First-principles data

[r2SCAN+rVV10] amorphous Si3N4 model with F and NH, rearranged, after 0.9 HF per square nanometre have adsorbed, 1.16 nm² surface cell (remark: a rebuilt layer, which a real surface needn't reach; from a provisional projection; one patch of a glass that a learned potential made): bond-averaged H-N ICOHP for added H atoms with N coordination number 1 = -9.21 eV, mean ICOBI per H–N bond, added H with 1 N neighbors = 0.85